ordered Ta0.5Nb0.5As0.5Sb0.5 [Pc]
functional: PET-OMat-S (machine-learned potential)
E_form: -0.24 eV per atom

PbSi4C3Ge2 [R3m]
functional: optB88-vdW
E_form: 0.14 eV per atom

Pt3Ga2Sb2 [C2/m]
functional: DFT-PBE
E_form: -0.49 eV per atom

ordered Hf0.25Ti0.75Si0.75Ge0.25 [Pm]
functional: PET-OMAD-S (machine-learned potential)
E_form: -0.81 eV per atom

ordered Hf0.5Zr0.5N [P-6m2]
functional: LAK
E_form: -1.80 eV per atom

SiC [P63/mmc]
functional: r²SCAN+D4
remark: doubtful: it includes the strain energy of another functional's geometry
E_form: 0.46 eV per atom
expt.: SiC (phase not stated): formation enthalpy = -15 kcal/mol (298 K)

MgCdZnO3 [P3m1]
functional: PW91
remark: doubtful: it includes the strain energy of another functional's geometry
E_form: -1.69 eV per atom

YZrCo6 [R3m]
functional: DFT-PBE
E_form: -0.19 eV per atom

ordered TiSe0.5S0.5 [P-6m2]
functional: DFT-PBEsol
remark: doubtful: it includes the strain energy of another functional's geometry
E_form: -1.37 eV per atom

Fe3Co2Ni [P4/mmm]
functional: DFT-PBE
E_form: -0.02 eV per atom

Sc6AlN7 [R-3m]
functional: DFT-r2SCAN
remark: doubtful: it includes the strain energy of another functional's geometry
E_form: -2.07 eV per atom

LaTi2BiO6 [R32]
functional: WC
E_form: -2.72 eV per atom

ordered In0.25Ga0.75Se0.75S0.25 [P3m1]
functional: PBE+D3(BJ)
E_form: -0.56 eV per atom

BaSrNCl [R3m]
functional: DFT-PBEsol
E_form: -1.45 eV per atom

IrPd3GeSi3 [Pm]
functional: SevenNet-0 (machine-learned potential)
E_form: -0.55 eV per atom

NbWSe4 [Cm]
functional: DFT-PBE
remark: doubtful: it includes the strain energy of another functional's geometry
E_form: -0.70 eV per atom

SrCaNb2O6 [P4/mmm]
functional: DFT-PBE
E_form: -2.77 eV per atom

VN [P6_3/mmc]
functional: PET-OMat-S (machine-learned potential)
E_form: -1.10 eV per atom
expt.: VN (Fm-3m): formation enthalpy = -220 kJ/mol

WRuIr2O8 [Pmmm]
functional: DFT-PBE
E_form: -1.14 eV per atom

ordered WSnS2.5Te1.5 [P3m1]
functional: LAK
remark: doubtful: it includes the strain energy of another functional's geometry
E_form: -0.17 eV per atom

Ag2AuI3 [P-3m1]
functional: PET-OMat-S (machine-learned potential)
E_form: -0.16 eV per atom

Mo3CrN4 [C2/m]
functional: r²SCAN+rVV10
remark: doubtful: it includes the strain energy of another functional's geometry
E_form: -0.62 eV per atom

SnTiO3 [Imma]
functional: MACE-MPA-0 (machine-learned potential)
E_form: -2.36 eV per atom

ordered PtGe0.25Si0.75 [Pm]
functional: DFT (LDA)
remark: doubtful: it includes the strain energy of another functional's geometry
E_form: -0.67 eV per atom

TiCrC2 [R-3m]
functional: DFT-PBE
remark: doubtful
E_form: -0.40 eV per atom

Y2InSn5 [I4/mmm]
functional: DFT-PBEsol
remark: doubtful: it includes the strain energy of another functional's geometry
E_form: -0.51 eV per atom

cubic perovskite ScRh3B
functional: DFT-PBEsol
E_form: -0.74 eV per atom

ordered Mg0.5Cd0.25Zn0.25O [P4/mmm]
functional: RPBE
remark: doubtful: it includes the strain energy of another functional's geometry
E_form: -1.65 eV per atom

Sc3AlO6 [R3]
functional: DFT (LDA)
remark: doubtful: it includes the strain energy of another functional's geometry
E_form: -3.79 eV per atom

Pd3Sn [Pmmn]
functional: DFT-PBEsol
E_form: -0.52 eV per atom

ordered Sn0.25Si0.75O2 [C2]
functional: DFT (LDA)
E_form: -2.63 eV per atom

WMo2TaSe8 [P-6m2]
functional: DFT-PBEsol
remark: doubtful: it includes the strain energy of another functional's geometry
E_form: -0.70 eV per atom